Calculated properties

We ran HSE06 on r²SCAN geometries on an O atom (bonded to 1 In and 2 Ga at 1.83 to 2.17 Å) in amorphous In-Ga-Zn-O (In:Ga:Zn = 3:2:1) (quenched, defect-free, sample ID 7) (remark: such values missed their lab check; a learned potential made the glass) and found that its ¹⁷O QCC (C_Q) is 4.78 MHz.
We ran ωB97M-V/SMD//B3LYP-D4 on the aqueous reaction Si(NH2)(OH)2-N(SiH3)2 + H2F3⁻ (Si–N scission, SiN_x cluster model) (1 M etchant, 3 more waters treated explicitly, associative channel) (remark: this method missed its lab check; in ωB97M-V/SMD it lies below a neighboring minimum, so is no barrier from that side) and found that its ΔG(TS4) vs. separated reactants (Si–N cleavage, 25 °C) is -44.6 kJ/mol.
We ran BEEF-vdW on rescaled rev-vdW-DF2 geometries on inward diffusion of Cl at the Si/Ti-terminated Ti5Si3(0001) surface (2.1 Cl atoms/nm², from its most stable site up to 2.15 Å deep to that 2.15 to 4.3 Å deep) (remark: not checked against measurements; run without spin, though it may be magnetic) and found that its overall ΔE‡ (no ZPE correction) is 2.93 eV.
We ran r²SCAN on r²SCAN+rVV10 geometries on a C atom (in C2H3O; bonded to O and C, and to O of the surface) of reacted acetic acid (split into C2H3O (on O and Pt) and OH (on Pt)) on p(2×2)-O/Pt(111) (0.25 ML, fcc hollow) (θ = 0.94 nm⁻²) (remark: other products may be lower) and found that its Bader charge on C in the ground state is 1.62 e, its Bader charge of C with the core hole (hole charge included) is 0.45 e and its Bader electrons gained by the adsorbate upon core-hole creation (overestimates the charge transfer) is 1.28.
We ran transition-state theory on rev-vdW-DF2//r²SCAN+rVV10 on the etch step (*Si)(*SiH)Si(OH)2 + H2O(g) + H2O(g) → (*Si)Si(OH)3 + *SiH2 + H2O(g) (H2O breaking the Si-Si chain bond, with a second H2O as the proton's relay; once the site has reacted with 1 H2O) on Si(110) surface with each topmost Si atom bonded to one H atom (periodic slab with a lateral area of 1.25 nm²) (remark: r2SCAN+rVV10 missed its lab check on barriers) and found that its log10 of the forward rate constant (s⁻¹) at 25 °C, starting from the adsorbed reactant is -18.0, its log10 of the forward rate constant (s⁻¹) at 250 °C, starting from the adsorbed reactant is -5.6 and its log10 of the forward rate constant (s⁻¹) at 600 °C, starting from the adsorbed reactant is 1.0.
When the point defect Cu_{i} in rhombohedral AlLaO3 (R-3c) (using elemental reference phases for the atomic chemical potentials) is calculated with r²SCAN with HSE06 band edges (remark: a lower state may be missing; not checked against measurements), the ΔH_f (E_F = E_VBM + E_g/2) is 5.43 eV and the lowest-formation-energy charge state at midgap is 1 e.
We ran DD-PBE0 on HSE06 geometries on the (Li_{Al}–Ge_{Al}) defect complex in AlN (charge 0, spin 1/2, about Cs symmetry, nucleus: Al with 4 N at 1.87 to 1.91 Å, 1.89 Å from the atom with the most spin, mean of 2 alike) and found that its quadrupole coupling constant C_Q(²⁷Al) is 5.48 MHz and its spin density integrated over the atom's Voronoi cell is -0.003 electrons.
We ran DFT (PBEsol) on zinc blende Zn0.67Mg0.33O doped with In on 4.17% of cation sites, charge-compensated by cation vacancies on 2.08% of cation sites (σ = 0, single SQS configuration, Zn29Mg16In2O48) (remark: not checked against measurements) and found that its a-axis length is 4.575 angstrom.
When a Zn atom (bonded to 4 O; 2.44 Å from the defect) (the lower in coupling of 2 such) at an O vacancy holding two H (charge +2; as one H on metal and a hydroxyl; the missing O was bonded to 3 In and 1 Zn; nearest metals Zn at 1.7 Å, In at 2.0 Å, In at 2.6 Å, In at 3.0 Å and In at 3.6 Å) in amorphous In-Zn-O with In:Zn = 1:3 is calculated with HSE06 on r²SCAN geometries (remark: such values missed their lab check; a learned potential made the glass), the ⁶⁷Zn NMR quadrupolar coupling parameter C_Q is 20.9 MHz.
When an O atom (bonded to 1 In and 2 Ga; to 1 In and 3 Ga without the defect; 2.88 Å from the defect) at interstitial H (charge -1; as a hydroxyl; nearest metals Ga at 2.3 Å, In at 2.5 Å, In at 2.5 Å, In at 2.8 Å and Ga at 3.1 Å) in amorphous In-Ga oxide (In:Ga = 1:2) is calculated with DFT (r2SCAN) (remark: not checked against measurements; a learned potential made the glass; metals trap two of the electrons, and in HSE06 such forms are almost never as stable as charge +1; includes a lasting rearrangement of the glass; without the cell's charged background, about 0.2 eV higher per unit of positive charge; with the core hole its sign may differ), the initial-state chemical shift of the O 1s binding energy from its mean in the defect-free film is -0.11 eV and the ΔE_B(O 1s, initial state) with respect to the same site in the defect-free cell is -0.22 eV.
When one Se atom on free-standing graphene with a four-atom hole (one C and its three neighbours) is calculated with transition-state theory on rev-vdW-DF2 on r²SCAN+rVV10 geometries (remark: not checked against measurements; bonds of the sheet break open; a lower site may be missing; only between two bound sites, not for getting free; rough, by a factor of ten or more; no tunnelling), the log10 of the rate constant in s⁻¹ for crossing the barrier through the sheet from the landing site at 25 °C is 3.7 and the log10 of the rate constant in s⁻¹ for crossing the barrier through the sheet from the landing site at 400 °C is 8.6.
We ran B2GP-PLYP-D3(BJ)//ωB97X-D3(BJ) on the gas-phase ion-pair formation e⁻ + TeCl(OSiMe3) → TeCl⁻ + OSiMe3⁺ (rearranged) + e⁻ (remark: not checked against measurements) and found that its 0 K thermochemical limit for the reaction is 6.56 eV.
When the aqueous cleavage of the In-O bond of In(OH)2(H2O)-OZn(OH)(H2O)2 (a cluster model of an oxide of In, Ga, Zn or Sn, such as IGZO or ITO) by HF2⁻ (3 further explicit waters, etchant at 1 mol/L, a path on which the metal first binds the new group) is calculated with LC-ωPBE-D3(BJ)/SMD//B3LYP-D4 (remark: this method missed its lab check; includes the metal's uptake of water; the metal may hold too few waters; forms with a further bridge, which can be much lower, were left out), the relative free energy of TS3 (2 H transfers, 25 °C, isolated reactants = 0) is -15.9 kJ/mol.
We ran RPBE ΔSCF on r²SCAN+rVV10 geometries on a P atom (bonded to 4 Ta of the surface) of reacted PH3 (split into P (on Ta) and 3 × H (on Ta)) on adsorbate-free Ta (110) facet (θ = 0.81 nm⁻²) (remark: its lab check passed, but had no case like this; other products may be lower) and found that its P 2p3/2 binding energy (referenced to the Fermi level, calibrated to one measured line) is 127.70 eV.
We ran DFT (r2SCAN) on GaSb (F-43m) (one-dimensional strain normal to (111), laterally clamped) and found that its lowest phonon frequency at 15% tensile strain (small-supercell wavevectors, translational modes excluded, negative if imaginary) is 1.50 THz.
We ran HSE06 at r²SCAN's lattice on the (H_{i}–Ti_{Hf}) defect complex in ZrHfO4 (Pc) (polar orthorhombic phase, Hf and Zr in alternate (001) planes, charge 0, C1 symmetry, local vibrational mode: the 3rd highest of 3, a bend or wag of H across its bond to O) (remark: may lie within the host's longitudinal optical band) and found that its harmonic wavenumber ν̃ is 808 cm-1.